amorphous InGaZnO$_4$, Ga atom (bonded to 5 O; to 4 O without the defect; 2.70 Å from the defect) at interstitial H (charge +1; as a hydroxyl; nearest metals Zn at 2.2 Å, Zn at 2.4 Å, In at 2.5 Å, Ga at 2.7 Å and Ga at 2.8 Å); r²SCAN (remark: such values missed their lab check; a learned potential made the glass); quadrupole coupling C_Q of ⁷¹Ga -9.8 MHz; field-gradient asymmetry η 0.87
amorphous mixed oxide of indium, gallium and zinc in the atomic proportions 2:2:1, Ga atom (bonded to 5 O; 3.83 Å from the defect) at interstitial H (charge +1; as a hydroxyl; nearest metals Ga at 2.3 Å, Ga at 2.4 Å, Ga at 2.6 Å, Zn at 2.7 Å and In at 2.7 Å); r²SCAN (remark: such values missed their lab check; a learned potential made the glass); quadrupole coupling C_Q of ⁷¹Ga -9.1 MHz; field-gradient asymmetry η 0.66